Within HSE06 hybrid DFT, a regular Si-O bond near the SiO2/Si(001) interface (0.7 Å into the amorphous SiO2 from interface 1, total charge 0, reaction: Si-O + NH3 → Si-NH2 + H-O) (remark: one path at one site in one model; the bonds that change differ from those named; not checked against measurements) is found to have a relative energy of the initial state (zero: separated neutral site and NH3 gas molecule) of -0.30 eV, an ETS relative to neutral site + NH3(g) of 2.16 eV and a FS energy referenced to the separated reactants, neutral site and gas-phase NH3 of 1.42 eV.
a regular Si-O bond near the interface of amorphous HfO2 on amorphous SiO2 (1.3 Å into the amorphous SiO2 from interface 1, total charge 0, reaction: among the atoms of Si-O + NH3, a step that breaks Hf-O, Hf-O, Si-O, Si-N and N-H and forms Si-N and O-H) was studied in r2SCAN meta-GGA (remark: one path at one site in one model; may include a change elsewhere in the stack; not checked against measurements), where its relative energy of the initial state (zero: separated neutral site and NH3 gas molecule) equals 0.17 eV and its FS energy referenced to the separated reactants, neutral site and gas-phase NH3 equals 0.64 eV.